Simulation summary

The reaction Sb(CH3)3(g) → Sb(CH3)2* + CH3* (dissociative adsorption) at the two atoms of one dimer (bare Si and bare Si) on otherwise passivated Si(001)-(2×1):H surface (cell area 2.36 nm²) was studied in transition-state theory on HSE06-D3(BJ)//r2SCAN+rVV10 (remark: r2SCAN+rVV10 missed its lab check on barriers), where its log10 of the rate of crossing the barrier in s⁻¹ (from the gas at 1 Torr, per free site, 600 °C) equals 2.3, its log10 of the rate of crossing the barrier in s⁻¹ (from the gas at 1 Torr, per free site, 800 °C) equals 2.2, its log10 of the rate of crossing the barrier in s⁻¹ (from the gas at 1 Torr, per free site, 1000 °C) equals 2.2, its log10 of the rate constant of crossing the barrier in s⁻¹ (from the adsorbed state, 400 °C) equals 1.4, its log10 of the rate constant of crossing the barrier in s⁻¹ (from the adsorbed state, 600 °C) equals 4.0 and its log10 of the rate constant of crossing the barrier in s⁻¹ (from the adsorbed state, 800 °C) equals 5.6.
Within transition-state theory on RPBE//r2SCAN+rVV10, the reaction O-H* + SiBr4 → O-SiBr3* + HBr (first ligand exchange) on hydroxylated α-Al2O3(0001), with 15.3 bridging OH per nm² (cell area 1.37 nm²) (remark: r2SCAN+rVV10 missed its lab check on barriers) is found to have a log10 of the rate of crossing the barrier in s⁻¹ (from the gas at 1 Torr, per free site, 100 °C) of -21.4, a log10 of the rate of crossing the barrier in s⁻¹ (from the gas at 1 Torr, per free site, 200 °C) of -16.7, a log10 of the rate of crossing the barrier in s⁻¹ (from the gas at 1 Torr, per free site, 300 °C) of -13.6 and a log10 of the rate of crossing the barrier in s⁻¹ (from the gas at 1 Torr, per free site, 400 °C) of -11.4.
The etch step O2(g) → 2 O (each on 2 C) (O2 breaking its O-O bond) on free sheet of graphene (1.30 nm² supercell) was studied in transition-state theory on r2SCAN+rVV10 (remark: not checked against measurements; a lower path may exist), where its log10 of the rate of crossing the barrier in s⁻¹ (from the gas at 1 Torr, per free site, 25 °C) equals -57.4, its log10 of the rate of crossing the barrier in s⁻¹ (from the gas at 1 Torr, per free site, 250 °C) equals -32.1, its log10 of the rate of crossing the barrier in s⁻¹ (from the gas at 1 Torr, per free site, 600 °C) equals -18.4 and its log10 of the rate constant of crossing the barrier in s⁻¹ (from the adsorbed state, 25 °C) equals -50.7.
The etch step (*O)SiF3 + CH3F(g) → *OCH3 + SiF4(g) (CH3F breaking the last Si-O back bond; once the site has reacted with 1 HF) on α-quartz SiO2(0001) with 9.7 geminal silanols per nm² (1.44 nm² cell) was studied in transition-state theory on HSE06-D3(BJ)//r2SCAN+rVV10 (remark: r2SCAN+rVV10 missed its lab check on barriers; other bonds change too), where its log10 of the rate of crossing the barrier in s⁻¹ (from the gas at 1 Torr, per free site, 25 °C) equals -67.4, its log10 of the rate of crossing the barrier in s⁻¹ (from the gas at 1 Torr, per free site, 250 °C) equals -38.0, its log10 of the rate of crossing the barrier in s⁻¹ (from the gas at 1 Torr, per free site, 600 °C) equals -22.2, its log10 of the rate constant of crossing the barrier in s⁻¹ (from the adsorbed state, 25 °C) equals -63.3, its log10 of the rate constant of crossing the barrier in s⁻¹ (from the adsorbed state, 250 °C) equals -31.9 and its log10 of the rate constant of crossing the barrier in s⁻¹ (from the adsorbed state, 600 °C) equals -15.1.
The etch step (*Ge)(*GeH)2Ge(CH3) + HCl(g) → (*Ge)(*GeH)GeCl(CH3) + *GeH2 (HCl breaking the Ge-Ge chain bond) on hydrogen-terminated germanium (110) with one Ge-H bond per top-layer atom (cell area 1.36 nm²) was studied in transition-state theory on HSE06-D3(BJ)//r2SCAN+rVV10 with a ωB97M-V cluster correction (remark: r2SCAN+rVV10 missed its lab check on barriers; a lower path may exist), where its log10 of the rate of crossing the barrier in s⁻¹ (from the gas at 1 Torr, per free site, 25 °C) equals -26.9, its log10 of the rate of crossing the barrier in s⁻¹ (from the gas at 1 Torr, per free site, 250 °C) equals -13.8, its log10 of the rate of crossing the barrier in s⁻¹ (from the gas at 1 Torr, per free site, 600 °C) equals -6.7 and its log10 of the rate constant of crossing the barrier in s⁻¹ (from the adsorbed state, 25 °C) equals -19.8.
The ligand transfer F* + SiHCl(CH3)2 → H* + SiFCl(CH3)2, which hands H to a top Al atom (originally bonded to 6 F) on sixfold-coordinated site on the α-AlF3 (01-12) surface (1.92 nm² supercell) was studied in transition-state theory on r2SCAN+rVV10 (remark: this method missed its lab check on barriers; a higher saddle may lie on the way; a lower path may exist; the barrier may be largely the molecule's release from another site; the products lie above the transition state), where its log10 of the rate of crossing the barrier in s⁻¹ (from the gas at 1 Torr, per free site, 250 °C) equals -0.4, its log10 of the rate of crossing the barrier in s⁻¹ (from the gas at 1 Torr, per free site, 350 °C) equals -0.4, its log10 of the rate constant of crossing the barrier in s⁻¹ (from the adsorbed state, 150 °C) equals -0.4, its log10 of the rate constant of crossing the barrier in s⁻¹ (from the adsorbed state, 250 °C) equals 1.9 and its log10 of the rate constant of crossing the barrier in s⁻¹ (from the adsorbed state, 350 °C) equals 3.4.
The ligand transfer F* + SiCl3(CH3) → Cl* + SiFCl2(CH3), which hands Cl to a top Zr atom (originally bonded to 6 F) on ZrF4 (β polymorph), (-111) surface (1.80 nm² supercell) was studied in transition-state theory on r2SCAN+rVV10 (remark: this method missed its lab check on barriers), where its log10 of the rate of crossing the barrier in s⁻¹ (from the gas at 1 Torr, per free site, 150 °C) equals -4.9, its log10 of the rate of crossing the barrier in s⁻¹ (from the gas at 1 Torr, per free site, 250 °C) equals -3.9, its log10 of the rate of crossing the barrier in s⁻¹ (from the gas at 1 Torr, per free site, 350 °C) equals -3.2, its log10 of the rate constant of crossing the barrier in s⁻¹ (from the adsorbed state, 150 °C) equals 0.1, its log10 of the rate constant of crossing the barrier in s⁻¹ (from the adsorbed state, 250 °C) equals 2.3 and its log10 of the rate constant of crossing the barrier in s⁻¹ (from the adsorbed state, 350 °C) equals 3.8.
Within transition-state theory on HSE06-D3(BJ)//r2SCAN+rVV10, the reaction Si2H6(g) → SiH3* + SiH3* (dissociative adsorption; SiH3 goes to the Sb atom and SiH3 to the Al atom) at two bonded surface atoms (bare Al and bare Sb) on clean AlSb (110) (1.61 nm² supercell) (remark: r2SCAN+rVV10 missed its lab check on barriers) is found to have a log10 of the rate of crossing the barrier in s⁻¹ (from the gas at 1 Torr, per free site, 400 °C) of -2.5, a log10 of the rate of crossing the barrier in s⁻¹ (from the gas at 1 Torr, per free site, 550 °C) of -1.7, a log10 of the rate of crossing the barrier in s⁻¹ (from the gas at 1 Torr, per free site, 700 °C) of -1.1, a log10 of the rate constant of crossing the barrier in s⁻¹ (from the adsorbed state, 400 °C) of 2.2, a log10 of the rate constant of crossing the barrier in s⁻¹ (from the adsorbed state, 550 °C) of 4.1 and a log10 of the rate constant of crossing the barrier in s⁻¹ (from the adsorbed state, 700 °C) of 5.4.
Within transition-state theory on rev-vdW-DF2//r2SCAN+rVV10, the ligand transfer O* + SO2Cl2 → O-SO2Cl* + Cl*, which hands Cl to a top W atom (originally bonded to 5 O) on clean (001) facet of m-WO3 (1.08 nm² supercell) (remark: not checked against measurements) is found to have a log10 of the rate of crossing the barrier in s⁻¹ (from the gas at 1 Torr, per free site, 150 °C) of -13.6, a log10 of the rate of crossing the barrier in s⁻¹ (from the gas at 1 Torr, per free site, 250 °C) of -10.9, a log10 of the rate of crossing the barrier in s⁻¹ (from the gas at 1 Torr, per free site, 350 °C) of -9.1, a log10 of the rate constant of crossing the barrier in s⁻¹ (from the adsorbed state, 150 °C) of -8.0, a log10 of the rate constant of crossing the barrier in s⁻¹ (from the adsorbed state, 250 °C) of -4.1 and a log10 of the rate constant of crossing the barrier in s⁻¹ (from the adsorbed state, 350 °C) of -1.4.
Within transition-state theory on HSE06-D3(BJ)//r2SCAN+rVV10, the reaction Si-H* + WF6 → Si-WF5* + HF (ligand exchange on a hydrogen-ended surface) on 4H-SiC(0001), with one H on each top Si atom (0.98 nm² cell) (remark: not checked against measurements; a lower path may exist; on the hexagonally stacked one of this polytype's two terraces) is found to have a log10 of the rate of crossing the barrier in s⁻¹ (from the gas at 1 Torr, per free site, 100 °C) of -34.7, a log10 of the rate of crossing the barrier in s⁻¹ (from the gas at 1 Torr, per free site, 200 °C) of -26.9, a log10 of the rate of crossing the barrier in s⁻¹ (from the gas at 1 Torr, per free site, 300 °C) of -21.9, a log10 of the rate of crossing the barrier in s⁻¹ (from the gas at 1 Torr, per free site, 400 °C) of -18.3, a log10 of the rate constant of crossing the barrier in s⁻¹ (from the adsorbed state, 100 °C) of -27.6 and a log10 of the rate constant of crossing the barrier in s⁻¹ (from the adsorbed state, 200 °C) of -19.2.
The etch step (*N)2(*NH)SiF + FNO(g) → (*N)2SiF2 + *NH(NO) (FNO breaking the Si-N back bond (to *NH)) on β-phase Si3N4 (0001) surface functionalized with fluorine at 6.0 atoms/nm² and NH at 6.0 groups/nm² (cell area 1.50 nm²) was studied in transition-state theory on RPBE//r2SCAN+rVV10 (remark: r2SCAN+rVV10 missed its lab check on barriers; a lower path may exist), where its log10 of the rate of crossing the barrier in s⁻¹ (from the gas at 1 Torr, per free site, 25 °C) equals -33.8, its log10 of the rate of crossing the barrier in s⁻¹ (from the gas at 1 Torr, per free site, 250 °C) equals -19.2 and its log10 of the rate of crossing the barrier in s⁻¹ (from the gas at 1 Torr, per free site, 600 °C) equals -11.3.
The etch step H2O2(g) → H2O (near the surface, with no covalent bond to it) + O (on the site's neighbour Ge and a further Ge), with the surface's Ge-Ge parted (the first reaction of H2O2 near the Si-Ge back bond of (*Ge)(*GeH)(*Si)SiH) on H-terminated Si0.5Ge0.5(100)-(2×1) with one H per dimer atom (near the site: one Ge that starts bonded to Si at 2.40, Ge at 2.43, Ge at 2.45 and Ge at 2.45 Å, 1.22 nm² cell) was studied in transition-state theory on rev-vdW-DF2//r2SCAN+rVV10 (remark: r2SCAN+rVV10 missed its lab check on barriers; another bond may react more easily; one random arrangement of the alloy), where its log10 of the rate of crossing the barrier in s⁻¹ (from the gas at 1 Torr, per free site, 25 °C) equals -1.0, its log10 of the rate of crossing the barrier in s⁻¹ (from the gas at 1 Torr, per free site, 250 °C) equals 0.8, its log10 of the rate of crossing the barrier in s⁻¹ (from the gas at 1 Torr, per free site, 600 °C) equals 2.0, its log10 of the rate constant of crossing the barrier in s⁻¹ (from the adsorbed state, 25 °C) equals 4.4, its log10 of the rate constant of crossing the barrier in s⁻¹ (from the adsorbed state, 250 °C) equals 7.9 and its log10 of the rate constant of crossing the barrier in s⁻¹ (from the adsorbed state, 600 °C) equals 9.9.
The ligand transfer F* + SiI4 → I* + SiFI3, which hands I to a top La atom (originally bonded to 9 F) on LaF3 (0001) (1.33 nm² supercell) was studied in transition-state theory on RPBE//r2SCAN+rVV10 (remark: r2SCAN+rVV10 missed its lab check on barriers; other bonds change too; this method's largest rise lies between other states), where its log10 of the rate of crossing the barrier in s⁻¹ (from the gas at 1 Torr, per free site, 150 °C) equals -14.6, its log10 of the rate of crossing the barrier in s⁻¹ (from the gas at 1 Torr, per free site, 250 °C) equals -11.8 and its log10 of the rate of crossing the barrier in s⁻¹ (from the gas at 1 Torr, per free site, 350 °C) equals -9.9.
Within transition-state theory on ωB97M-V//r2SCAN+rVV10 with a CCSD(T) cluster correction, the reaction Ge2H6(g) + H* → GeH3* + GeH4(g) (exchange with a surface group; the molecule's Ge atom gives one of its own H atoms to the leaving group, and takes the surface's) at a surface Sn atom next to Ge on hydrogen-passivated germanium (001) surface with 2×1 periodicity (2.56 nm² supercell) (remark: not checked against measurements; a lower path may exist) is found to have a log10 of the rate of crossing the barrier in s⁻¹ (from the gas at 1 Torr, per free site, 300 °C) of -9.0, a log10 of the rate of crossing the barrier in s⁻¹ (from the gas at 1 Torr, per free site, 400 °C) of -7.2, a log10 of the rate of crossing the barrier in s⁻¹ (from the gas at 1 Torr, per free site, 500 °C) of -5.8, a log10 of the rate constant of crossing the barrier in s⁻¹ (from the adsorbed state, 300 °C) of -1.6, a log10 of the rate constant of crossing the barrier in s⁻¹ (from the adsorbed state, 400 °C) of 0.7 and a log10 of the rate constant of crossing the barrier in s⁻¹ (from the adsorbed state, 500 °C) of 2.4.
The ligand transfer F* + SiCl4 → Cl* + SiFCl3, which hands Cl to a top Hf atom (originally bonded to 6 F; already with 2 Cl in place of as many F) on HfF4 (100) (1.52 nm² supercell) was studied in transition-state theory on HSE06-D3(BJ)//r2SCAN+rVV10 (remark: r2SCAN+rVV10 missed its lab check on barriers), where its log10 of the rate of crossing the barrier in s⁻¹ (from the gas at 1 Torr, per free site, 150 °C) equals -12.3, its log10 of the rate of crossing the barrier in s⁻¹ (from the gas at 1 Torr, per free site, 250 °C) equals -9.9, its log10 of the rate of crossing the barrier in s⁻¹ (from the gas at 1 Torr, per free site, 350 °C) equals -8.3, its log10 of the rate constant of crossing the barrier in s⁻¹ (from the adsorbed state, 150 °C) equals -5.9, its log10 of the rate constant of crossing the barrier in s⁻¹ (from the adsorbed state, 250 °C) equals -2.7 and its log10 of the rate constant of crossing the barrier in s⁻¹ (from the adsorbed state, 350 °C) equals -0.6.
Within transition-state theory on HSE06-D3(BJ)//r2SCAN+rVV10, the reaction AsH3(g) → AsH2* + H* (dissociative adsorption; AsH2 goes to the Ga atom and H to the As atom) at two bonded surface atoms (bare Ga and bare As) on bare GaAs(111)A-(2×2) (1.66 nm² supercell) (remark: r2SCAN+rVV10 missed its lab check on barriers) is found to have a log10 of the rate of crossing the barrier in s⁻¹ (from the gas at 1 Torr, per free site, 400 °C) of -1.7, a log10 of the rate of crossing the barrier in s⁻¹ (from the gas at 1 Torr, per free site, 550 °C) of -0.8, a log10 of the rate of crossing the barrier in s⁻¹ (from the gas at 1 Torr, per free site, 700 °C) of -0.2, a log10 of the rate constant of crossing the barrier in s⁻¹ (from the adsorbed state, 400 °C) of 4.5, a log10 of the rate constant of crossing the barrier in s⁻¹ (from the adsorbed state, 550 °C) of 5.9 and a log10 of the rate constant of crossing the barrier in s⁻¹ (from the adsorbed state, 700 °C) of 6.8.